{"formula": "Ba2P2S6", "sg": "No. 14", "case": "P vacancy defect (Vac_P)", "xc": "r2SCAN+rVV10 with HSE06 band edges", "emission width at 300 K (electron capture at charge 0) [eV]": 0.52}
{"formula": "Ba2MgAl2As4(20-1) surface", "sg": "No. 12", "case": "outermost layer a half layer of Mg, subsurface As", "xc": "r2SCAN+rVV10", "tensile surface stress averaged over directions [N/m]": 0.0}